DFT results

With r2SCAN+D4, we obtain for a (20-1)-oriented Sb2AsSe2 surface in C2/m a surface energy γ of 0.23 J m-2.
With r2SCAN, we obtain for a (111)-oriented LuSc2WRu4 surface in P4/mmm a surface energy γ of 2.43 J m-2.